Simulation summary

HfGe₂Si₃N₈ (No. 9)
functional: r²SCAN
formation enthalpy: -0.92 eV per atom

C₇H₇ClO₄ (No. 2)
functional: r²SCAN+D3(BJ)
calculated minimum direct band gap: 3.039 eV

Ta₂Nb₂Cr₆CoNi (No. 10)
functional: MACE-MPA-0 (machine-learned potential)
shear modulus (VRH average): 80.76 GPa
Young's modulus (Voigt–Reuss–Hill average): 214.2 GPa
Poisson's ratio (Hill): 0.326
longitudinal wave velocity of the polycrystalline aggregate: 5.630 km s⁻¹
transverse wave speed c_T in a polycrystalline solid: 2.859 km s⁻¹
θ_D^el: 398.8 K

Pt5InAl4 (P4/mmm)
functional: HSE
calculated bandgap energy: 0.00 eV

Mg₃Pt₂Cd₂ (No. 166)
functional: r²SCAN
calculated bandgap energy: 0.00 eV

Ag₈Cu (No. 12), +1.5% isotropic strain within the (100) plane
functional: GGA-PBEsol
calculated bandgap energy: 0.00 eV

copper germanium sulfide (No. 44)
functional: r²SCAN
maximum first-shell Cu–neighbour separation r_max: 2.303 Å

Ba₂Mo₃O₈ (No. 12)
functional: PET-OMat-S (machine-learned potential)
lowest zone-center optical phonon frequency (negative if imaginary): -452.0 cm-1

Mg₄La₄CdHg₃In₄ (No. 215)
functional: PET-OMat-S (machine-learned potential)
remark: without LO-TO splitting
maximum zone-center phonon frequency (no LO-TO splitting): 171 cm-1

CsBiH (C2/m)
functional: r²SCAN
incompressibility: 9 GPa

CaPdAs (No. 187)
functional: LDA (VWN)
mean density of states in a window of roughly ±0.2 eV centred on E_F: 0.466 states/eV per atom
Fermi velocity averaged over the Fermi surface: 6.155 10⁵ m/s

KNp₂Te₆ (No. 71)
functional: vdW-DF2
mean density of states in a window of roughly ±0.2 eV centred on E_F: 0.712 states/eV per atom
spin polarization near E_F: 78.01 %